Calculations on triclinic PtH2Br4 (P-1, no. 2) with r2SCAN+rVV10 yield a mean Bader charge (Pt) of 0.37 e, a mean Bader charge (H) of 0.28 e and a mean Bader charge (Br) of -0.23 e.